Simulation summary

Within r2SCAN, a neutral vacancy on the O sublattice in tetragonal Ba2ThTaO6 (barium thorium tantalum oxide) [I4/m] is found to have a change in net magnetic moment per vacancy of 0.57 Bohr magnetons.
Within r2SCAN, a neutral vacancy on the O sublattice in cubic NaAg3O4 (sodium silver oxide) [Pm-3n] is found to have a change in net magnetic moment per vacancy of 0.00 Bohr magnetons.
A neutral Ga vacancy in TiMoGa6 [P4/mmm] was studied in r2SCAN, where its change in net magnetic moment per vacancy equals 0.00 Bohr magnetons.
Within r2SCAN, a neutral Nb vacancy in MgNb3Ru4 [I4/mmm] is found to have a change in net magnetic moment per vacancy of 0.00 Bohr magnetons.